| Crystal | System | Method | Remark | Result |
|---|---|---|---|---|
| amorphous In-Ga-Zn oxide (In:Ga:Zn = 3:2:1) | O atom (bonded to 2 Ga and 1 Zn; 3.72 Å from the defect) at an O vacancy (charge 0; the missing O was bonded to 1 In, 1 Ga and 2 Zn; nearest metals Ga at 1.7 Å, Zn at 2.0 Å, In at 2.4 Å, Zn at 2.5 Å and Ga at 3.2 Å) | LAK on r²SCAN geometries | such values missed their lab check; a learned potential made the glass | NQCC C_Q for ¹⁷O 5.07 MHz |
| amorphous phase of In-Ga-Zn-O with 1:4:1 cation stoichiometry | O atom (bonded to 3 Ga; 2.53 Å from the defect) at an O vacancy holding two H (charge +2; as one H on metal and a hydroxyl; the missing O was bonded to 2 Ga and 1 Zn; nearest metals Ga at 1.9 Å, Ga at 2.2 Å, Zn at 2.6 Å, Ga at 3.0 Å and Ga at 3.6 Å) | HSE06 on r²SCAN geometries | such values missed their lab check; a learned potential made the glass | NQCC C_Q for ¹⁷O 6.22 MHz |
| a-Ga-Zn-O (cation ratio Ga:Zn = 1:1) | O atom (bonded to 1 Ga and 2 Zn; 3.12 Å from the defect) at an O vacancy (charge 0; the missing O was bonded to 1 Ga and 2 Zn; nearest metals Ga at 1.5 Å, Zn at 1.6 Å, Zn at 1.7 Å, Zn at 3.5 Å and Zn at 3.6 Å) | LAK on r²SCAN geometries | such values missed their lab check; a learned potential made the glass | NQCC C_Q for ¹⁷O 4.02 MHz |
| a-Ga-Zn-O (cation ratio Ga:Zn = 5:1) | O atom (bonded to 3 Ga; 3.04 Å from the defect) at interstitial H (charge +1; as a hydroxyl; nearest metals Ga at 2.3 Å, Ga at 2.3 Å, Ga at 2.5 Å, Ga at 3.3 Å and Ga at 3.3 Å) | LAK on r²SCAN geometries | such values missed their lab check; a learned potential made the glass | NQCC C_Q for ¹⁷O 4.90 MHz |
| amorphous In-Ga oxide (In:Ga = 2:1) | O atom (bonded to 3 In at 2.00 to 2.19 Å), defect-free, quenched sample 8 | r²SCAN with semicore states | such values missed their lab check; a learned potential made the glass | NQCC C_Q for ¹⁷O 4.64 MHz |
| a-In-Ga-O (cation ratio In:Ga = 1:2) | O atom (bonded to 2 In and 2 Ga; 2.71 Å from the defect) at interstitial H (charge +1; as a hydroxyl; nearest metals Ga at 2.4 Å, Ga at 2.4 Å, Ga at 3.0 Å, Ga at 3.1 Å and In at 3.4 Å) | LAK on r²SCAN geometries | such values missed their lab check; a learned potential made the glass | NQCC C_Q for ¹⁷O -1.89 MHz |
| a-In-Zn-O (cation ratio In:Zn = 1:5) | O atom (bonded to 2 In and 3 Zn; 3.96 Å from the defect) at an O vacancy (charge +2; the missing O was bonded to 2 In and 2 Zn; nearest metals In at 2.4 Å, In at 2.5 Å, Zn at 2.6 Å, Zn at 2.6 Å and Zn at 3.4 Å) | LAK on r²SCAN geometries | such values missed their lab check; a learned potential made the glass | NQCC C_Q for ¹⁷O -1.00 MHz |
| amorphous phase of In-Ga-Zn-O with 2:1:2 cation stoichiometry | O atom (bonded to 3 In and 1 Zn; 3.46 Å from the defect) at interstitial H (charge -1; as a hydroxyl; nearest metals Zn at 2.4 Å, Zn at 2.5 Å, In at 2.7 Å, In at 2.9 Å and In at 3.0 Å) | r2SCAN | such values missed their lab check; a learned potential made the glass; it may ionize in a larger cell; metals trap two of the electrons, and in HSE06 such forms are almost never as stable as charge +1; includes a lasting rearrangement of the glass; the sign means little, as η is near 1 | NQCC C_Q for ¹⁷O -2.72 MHz; electric-field-gradient (EFG) asymmetry η 0.96 |
| amorphous phase of In-Ga-Zn-O with 10:1:1 cation stoichiometry | O atom (bonded to 3 In; 2.62 Å from the defect) at interstitial H (charge -1; as H on metal; nearest metals In at 1.7 Å, In at 2.0 Å, In at 3.1 Å, In at 3.5 Å and Ga at 3.7 Å) | r2SCAN | such values missed their lab check; a learned potential made the glass; usually not the lowest form at this charge | NQCC C_Q for ¹⁷O 3.38 MHz; electric-field-gradient (EFG) asymmetry η 0.34 |
| amorphous phase of In-Ga-Zn-O with 1:2:1 cation stoichiometry | O atom (bonded to 1 In, 1 Ga and 2 Zn at 1.92 to 2.19 Å), quenched, defect-free, sample ID 5 | r²SCAN with semicore states | such values missed their lab check; a learned potential made the glass | NQCC C_Q for ¹⁷O 1.36 MHz |
| a-In-Zn-O (cation ratio In:Zn = 5:1) | O atom (bonded to 3 In; to 4 In without the defect; 3.71 Å from the defect) at an O vacancy (charge +2; the missing O was bonded to 4 In; nearest metals In at 2.2 Å, In at 2.2 Å, In at 2.4 Å, In at 2.4 Å and In at 3.0 Å) | HSE06 on r²SCAN geometries | such values missed their lab check; a learned potential made the glass; the sign means little, as η is near 1 | NQCC C_Q for ¹⁷O 2.72 MHz |
| amorphous phase of In-Ga-Zn-O with 3:1:1 cation stoichiometry | O atom (bonded to 3 In and 1 Ga; 2.78 Å from the defect) at an O vacancy with one H 4.0 Å away (charge -1; as H on metal; the missing O was bonded to 2 In and 2 Zn; the metals nearest to the vacant site are Ga at 1.6 Å, In at 1.6 Å, Zn at 2.1 Å, Ga at 3.2 Å and Zn at 3.4 Å) | HSE06 on r²SCAN geometries | such values missed their lab check; a learned potential made the glass; it may ionize in a larger cell; metals trap two of the electrons, and in HSE06 such forms are almost never as stable as charge +1; the sign means little, as η is near 1 | NQCC C_Q for ¹⁷O 1.28 MHz |